Q: What does r2SCAN+rVV10 give for the etch step Cl2(g) → Cl (on its neighbour Si) + Cl (on the site's own Si), with the surface's Si-Si (the named bond) parted (the first reaction of Cl2 near the Si-Si dimer bond of (*Si)2(*SiH)SiH) on Si(100)-(2×1), with one H on each dimer atom (1.18 nm² cell)?
A: The Cl–Cl distance at the saddle point, bond broken by the reaction is 2.25 Å and the lower-bound estimate of the imaginary harmonic frequency at the transition state is 136 cm⁻¹.